Simulation summary

compound	symmetry	case	method	remark	result
Mo(110), with half a layer of O in threefold hollows (2×1), then modified (added Cl: 3.6 per nm²)	-	recoil ejection of Cl from the surface, outermost Cl atom with 3 Cl-Mo bonds to the surface, 4.289 eV recoil along the outward surface normal, 1.12 nm² cell, 0 K, single trajectory	r²SCAN molecular dynamics	-	peak retarding force on the recoiling chlorine atom 2.22 eV/Å; vertical rise Δz of Cl at maximum force 0.68 Å; ejection angle from the surface normal as the Cl clears the surface 1 deg; surface-parallel component of the Cl kinetic energy at escape 0.00 eV; kinetic energy Ek of the slab as the chlorine atom comes free of the surface 0.11 eV; maximum substrate atom displacement at the moment of Cl escape 0.12 Å
amorphous GaZnO_x (Ga/Zn = 1/5)	-	O atom (of those within 4 Å) whose 1s level changes most at an O vacancy holding one H (charge +1)	r2SCAN meta-GGA	such values missed their lab check; a learned potential made the glass; some sites include a lasting rearrangement of the glass	¹⁷O NQCC magnitude abs(C_Q), averaged over the 4 sites where it is bonded to 3 Zn 4.45 MHz; ¹⁷O NQCC magnitude abs(C_Q), averaged over the 3 sites where it is bonded to 4 Zn 2.68 MHz
SrF2(111)	-	ligand transfer F* + Sn(acac)2 → acac* + SnF(acac), which hands acac to a top Sr atom (originally bonded to 7 F), 1.29 nm² cell	r²SCAN+rVV10	not checked against measurements	adsorption energy of the unreacted molecule (negative = exothermic) -1.25 eV; reaction energy ΔE = E(separated products) − E(separated reactants) 0.18 eV
alpha-cristobalite SiO2 (101) surface carrying 4.9 × 10¹⁴ single silanols/cm²	-	band of the bend of OH bonded to Si (mixed with the Si-O stretch of OH bonded to Si; the higher in wavenumber of 2 such; one mode per cell) at the reacting site after the step In-O-H* + HfCl4 → In-O-HfCl3* + HCl (earlier: InMe3 binds at O-H and loses Me as CH4, then H2O replaces the grafted group's Me with OH, releasing CH4 (twice)), lateral cell size 1.6 nm²	r²SCAN+rVV10	the product may have lower forms	band composition (share of the assigned motion) 68 %
AlN(10-10), with one OH on each top Al and one H on each top N	-	band of the bend of NH bonded to three Al (the higher in wavenumber of 2 such; one mode per cell) at the reacting site before the step O-H* + MoO2Cl2 → O-MoO2Cl* + HCl, 0.9 nm² cell	rev-vdW-DF2	-	harmonic frequency ω 995 1/cm
F diffusion along the (10-11)[1-210] symmetric tilt grain boundary in hcp Ru	-	-	RPBE	the same calculation in r2SCAN missed its lab check	diffusion barrier of the F_RuV_Ru pair along [1-210] 2.36 eV; diffusion barrier of the F_RuV_Ru pair along [10-1-2] 2.87 eV; interstitial F migration energy along [1-210] 0.42 eV; interstitial F migration energy along [10-1-2] 1.62 eV
ZnTe	F-43m, No. 216	interstitial Na at the Te core of the 30° Shockley partial, 1/6⟨112⟩ Burgers vector, ⟨110⟩ line direction, (111) glide plane, lowest-energy core among those tried, defects 17.3 Å apart along the line	r2SCAN meta-GGA	this method missed its lab check in Si; includes the potential of a charged line, which depends on the cell	Eb to the dislocation (Eb > 0 attractive), EF − E_VBM = 0.44 eV 0.98 eV; Eb to the dislocation (Eb > 0 attractive), EF − E_VBM = 1.64 eV 0.92 eV
bare GaAs (110) substrate	-	B atom (bonded to 3 Cl, and to As of the surface) of intact adsorbed BCl3, surface coverage 0.74 nm⁻²	HSE06 ΔSCF on r²SCAN+rVV10 geometries	its lab check passed, but had no case like this	EB(B 1s) (adsorbate-free surface E_vac = 0, calibrated to one experimental line) 196.93 eV
surface step Si3H8* → SiH3SiH2* + SiH3* on Si-terminated C54-TiSi2(111) with a preadsorbed C6H6 coverage of 1.7 nm⁻²	-	simulation cell of 1.82 nm² in the surface plane	harmonic transition-state theory on rev-vdW-DF2	this method missed its lab check on clean surfaces' barriers; a pose with a barely broken bond is lower; an adsorbed state may be short-lived; it may split as it lands	log10 of the rate constant of the forward reaction in s⁻¹ at 200 °C 5.8; log10 of the rate constant of the forward reaction in s⁻¹ at 300 °C 6.7; log10 of the rate constant of the forward reaction in s⁻¹ at 400 °C 7.4
amorphous InZnO_x (In/Zn = 2/1)	-	O atom (bonded to 2 In and 2 Zn; 3.61 Å from the defect) at an O vacancy (charge 0; the missing O was bonded to 3 In; nearest metals In at 1.7 Å, In at 2.3 Å, In at 2.5 Å, In at 3.0 Å and In at 3.2 Å)	HSE06 on r²SCAN geometries	such values missed their lab check; a learned potential made the glass; the structure isn't a minimum in HSE06; the sign means little, as η is near 1	C_Q(¹⁷O) 1.66 MHz
amorphous In-Ga-Zn oxide (In:Ga:Zn = 3:1:1)	-	O atom (bonded to 1 In and 2 Ga at 1.88 to 2.17 Å), defect-free, quenched sample 5	r²SCAN with semicore states	such values missed their lab check; a learned potential made the glass	C_Q(¹⁷O) 5.40 MHz
a free-standing (001) film of 2 cation layers cut from tetragonal (P42/nmc) HfO2	-	indexed on a 3.6 × 3.6 × 5.2 Å cell, with 2 H2O taken up on each face per 25 Å² cell	r²SCAN on r²SCAN+rVV10 geometries	the same calculation in r2SCAN+rVV10 missed its lab check; it may have no barrier to the lower form; the bare film was held to its symmetry; only metastable	E_ads per H2O on the clean slab (negative if exothermic) -1.098 eV
amorphous indium gallium zinc oxide with an atomic ratio of In:Ga:Zn = 5:1:6	-	O atom (bonded to 4 Zn; 2.85 Å from the defect) at two interstitial H from a split H2 (charge 0; as one H on metal and a hydroxyl; the metals nearest to either H are Zn at 1.7 Å, Zn at 1.8 Å, In at 2.7 Å, Zn at 2.7 Å and Zn at 2.7 Å)	HSE06 on r²SCAN geometries	such values missed their lab check; a learned potential made the glass	C_Q(¹⁷O) 1.98 MHz
amorphous indium gallium zinc oxide with an atomic ratio of In:Ga:Zn = 1:2:1	-	O atom (bonded to 2 Ga and 1 Zn; 3.51 Å from the defect) at interstitial H (charge +1; as a hydroxyl; nearest metals Ga at 2.4 Å, Zn at 2.6 Å, Ga at 2.7 Å, Ga at 3.3 Å and In at 3.4 Å)	r2SCAN meta-GGA	such values missed their lab check; a learned potential made the glass	C_Q(¹⁷O) 4.58 MHz; quadrupolar asymmetry parameter ηQ 0.54
a Mo vacancy near the interface of amorphous SiO2 on monolayer MoS2	-	3.1 Å into the monolayer MoS2 from interface 1, at a site bonded to 6 S, Fermi level at the VBM of monolayer MoS2, against bcc Mo	HSE06+D3(BJ)	one site in one model; includes a wider rearrangement of the stack; the carrier is trapped on other atoms nearby; not converged with the cell's size; a hybrid's energy for a metal is a doubtful reference; not checked against measurements	defect formation energy E_f for q = -3 12.67 eV
amorphous In-Ga-Zn oxide (In:Ga:Zn = 2:1:1)	-	In atom (neighbours O at 2.11, 2.11, 2.11, 2.16 and 2.17 Å; nearest metal In at 3.06 Å; 4.85 Å from the defect) at an O vacancy with one H 2.0 Å away (charge 0; as H on metal; the missing O was bonded to 2 In and 2 Zn; the metals nearest to the vacant site are In at 2.1 Å, In at 2.2 Å, Zn at 2.2 Å, Zn at 2.4 Å and Zn at 3.4 Å)	HSE06 on r²SCAN geometries	not checked against measurements; a learned potential made the glass; it may ionize in a larger cell; this method's Ga and In couplings were 30 to 70% too small in two measured radicals; the isotropic part lacks core polarization; this form is never the stable one in HSE06	¹¹⁵In hyperfine tensor average (Axx + Ayy + Azz)/3 100 MHz; ¹¹⁵In hyperfine interaction along the principal axis of weakest coupling 98.0 MHz; ¹¹⁵In hyperfine coupling tensor principal component (intermediate in magnitude) 98.0 MHz; ¹¹⁵In hyperfine coupling tensor principal component (largest in magnitude) 103 MHz